Computed values

When TaCu (Pm-3m) is calculated with SCAN, the density of states within about 0.2 eV of the Fermi level is 0.362 states/eV per atom and the mean Fermi velocity is 3.478 10⁵ m/s. When Al1 In1 Lu1 Zr1 (No. 99) (constrained to the HfZrInAl lattice) is calculated with DFT (r2SCAN), the density of states within about 0.2 eV of the Fermi level is 0.800 states/eV per atom and the mean Fermi velocity is 3.375 10⁵ m/s. We ran PBEsol+U on Mg1 S3 Y2 (No. 164) and found that its density of states within about 0.2 eV of the Fermi level is 0.273 states/eV per atom. We ran HISS on Al5 Pt3 (No. 65) and found that its density of states within about 0.2 eV of the Fermi level is 0.197 states/eV per atom. When Cu4 Nb1 Ru2 Ta1 (No. 25) is calculated with vdW-DF-C09, the density of states within about 0.2 eV of the Fermi level is 0.679 states/eV per atom. We ran LAK on Ga1 Ni1 Se2 (No. 115) (pressure: 1.5 GPa) and found that its density of states within about 0.2 eV of the Fermi level is 0.673 states/eV per atom and its mean Fermi velocity is 2.864 10⁵ m/s. When Ga4 S4 Se1 Te1 (No. 12) is calculated with DFT (r2SCAN), the density of states within about 0.2 eV of the Fermi level is 0.402 states/eV per atom. We ran DFT (PBEsol) on A15 V3Au (+1.5% (111) biaxial strain, out-of-plane dimension fixed) and found that its density of states within about 0.2 eV of the Fermi level is 1.794 states/eV per atom, its energy relative to the unstrained cell is 8.609 meV/atom and its mean in-plane stress, positive in tension is 6.350 GPa. When Cd2 Hg2 K1 Sb3 (No. 166) is calculated with DFT (PBEsol), the density of states within about 0.2 eV of the Fermi level is 0.158 states/eV per atom. We ran MS-PBEl on Au2 Pb3 (No. 194) (+1% (0001) biaxial strain, out-of-plane dimension fixed) and found that its density of states within about 0.2 eV of the Fermi level is 0.498 states/eV per atom. We ran AM05 on C1 Ge1 Si2 (No. 26) ((100) plane strained biaxially by -0.5%) and found that its density of states within about 0.2 eV of the Fermi level is 0.080 states/eV per atom, its energy relative to the unstrained cell is 0.603 meV/atom and its mean in-plane stress, positive in tension is -1.449 GPa. We ran DFT (r2SCAN) on Cl3 Cs2 F2 Zn1 (No. 38) and found that its density of states within about 0.2 eV of the Fermi level is 0.994 states/eV per atom. We ran revTPSS on Fe2TlSe2 (I4/mmm) and found that its density of states within about 0.2 eV of the Fermi level is 0.401 states/eV per atom, its spin polarisation near the Fermi level is 38.28 % and its largest spin moment on one atom is 2.696 μB. We ran HSE03 on As2 Lu3 Se1 (No. 164) and found that its density of states within about 0.2 eV of the Fermi level is 0.212 states/eV per atom. We ran HSE03 on Fe3Ni7 (C2/m) (+4.5% biaxial strain in the (001) plane) and found that its density of states within about 0.2 eV of the Fermi level is 0.236 states/eV per atom, its spin polarisation near the Fermi level is 0.61 % and its largest spin moment on one atom is 3.515 μB. When Fe1 Ga4 Sc2 Sn2 (No. 139) ((001) plane strained biaxially by +0.75%) is calculated with OFR2 (remark: doubtful), the density of states within about 0.2 eV of the Fermi level is 0.258 states/eV per atom. We ran HISS on In2 Pd4 Zr3 (No. 164) (pressure: 3 GPa) and found that its density of states within about 0.2 eV of the Fermi level is 0.342 states/eV per atom. When Nb1 Ta1 Zr1 (No. 156) (-3.6% (0001) biaxial strain, out-of-plane dimension fixed) is calculated with WC, the density of states within about 0.2 eV of the Fermi level is 1.237 states/eV per atom, the mean Fermi velocity is 3.293 10⁵ m/s, the energy relative to the unstrained cell is 55.55 meV/atom and the mean in-plane stress, positive in tension is -14.05 GPa. When CV2 (P-3m1) (-1.2% uniaxial strain along [0001]) is calculated with DFT (PBEsol), the density of states within about 0.2 eV of the Fermi level is 0.562 states/eV per atom, the mean Fermi velocity is 2.195 10⁵ m/s, the energy relative to the unstrained cell is 2.184 meV/atom and the uniaxial stress, positive in tension is -5.349 GPa. When Au3 Cd1 (No. 139) is calculated with DFT (PBEsol), the density of states within about 0.2 eV of the Fermi level is 0.289 states/eV per atom and the mean Fermi velocity is 12.93 10⁵ m/s. When Mg1 Rh1 Sc2 (No. 123) is calculated with HSE12s (remark: doubtful), the density of states within about 0.2 eV of the Fermi level is 0.562 states/eV per atom and the mean Fermi velocity is 3.670 10⁵ m/s. We ran DFT (r2SCAN) on Lu2 Ni2 Zn1 (No. 71) and found that its density of states within about 0.2 eV of the Fermi level is 0.547 states/eV per atom. When Ga1 Ni1 V6 (No. 200) is calculated with DFT (r2SCAN), the density of states within about 0.2 eV of the Fermi level is 1.123 states/eV per atom, the spin polarisation near the Fermi level is 34.34 % and the largest spin moment on one atom is 0.361 μB. We ran DFT (PBEsol) on ε-Ti2N (P42/mnm) and found that its density of states within about 0.2 eV of the Fermi level is 0.475 states/eV per atom. When As2 Ni1 Sr1 W1 (No. 119) is calculated with DFT (LDA), the density of states within about 0.2 eV of the Fermi level is 0.754 states/eV per atom. We ran mTASK on F6 Ge1 Rh1 (No. 148) and found that its density of states within about 0.2 eV of the Fermi level is 0.424 states/eV per atom, its spin polarisation near the Fermi level is 100 % and its largest spin moment on one atom is 0.914 μB. When Cd3 Mg1 O1 (No. 221) is calculated with DFT (r2SCAN), the density of states within about 0.2 eV of the Fermi level is 0.337 states/eV per atom, the elastic constant C11 is 69.82 GPa, the elastic constant C12 is 63.91 GPa and the elastic constant C44 is 15.97 GPa. We ran DFT (PBEsol) on Fe1 O6 Ru1 Sb2 (No. 8) (uniaxial strain ∥ [100]: -4.5%) and found that its density of states within about 0.2 eV of the Fermi level is 0.641 states/eV per atom, its spin polarisation near the Fermi level is -38.64 %, its largest spin moment on one atom is 3.661 μB, its energy relative to the unstrained cell is 8.515 meV/atom and its uniaxial stress, positive in tension is -4.584 GPa. When Mn2 Ni4 Pd1 Pt1 (No. 25) is calculated with DFT (PBEsol), the density of states within about 0.2 eV of the Fermi level is 0.997 states/eV per atom, the spin polarisation near the Fermi level is 7.71 % and the largest spin moment on one atom is 3.350 μB. We ran TASK on In3 Pd2 Pt1 Ta3 (No. 189) and found that its density of states within about 0.2 eV of the Fermi level is 0.551 states/eV per atom. When Au4 Cd3 Nb1 (No. 123) (constrained to the Mg3NbAu4 lattice) is calculated with DFT (LDA), the density of states within about 0.2 eV of the Fermi level is 0.399 states/eV per atom. We ran rSCAN on Ge2 Ni1 Pd2 W1 (No. 115) and found that its density of states within about 0.2 eV of the Fermi level is 0.956 states/eV per atom.